Simulation summary

| formula | theory | remark | log10 rate constant (cm3 molecule-1 s-1, 100 °C, high-P limit) | log10 rate constant (cm3 molecule-1 s-1, 200 °C, high-P limit) | log10 rate constant (cm3 molecule-1 s-1, 300 °C, high-P limit) | log10 rate constant (cm3 molecule-1 s-1, 400 °C, high-P limit) |
|---|---|---|---|---|---|---|
| vapor-phase ligand metathesis of TaH₂F₃ with SiH₄ giving TaH₃F₂ and SiH₃F | transition-state theory with Eckart tunneling on r2SCAN-D4//ωB97X-D3(BJ) | not checked against measurements | -22.2 | -20.3 | -19.0 | -18.1 |
| reaction of W(NH₂)₃Cl₂ with NH₃ to form W(NH₂)₄Cl and HCl in the gas phase | transition-state theory with Eckart tunneling on r2SCAN-D4//ωB97X-D3(BJ) | the same calculation in ωB97M-V missed its lab check on rates; strong spin-orbit coupling is left out | -17.4 | -15.9 | -15.2 | -14.9 |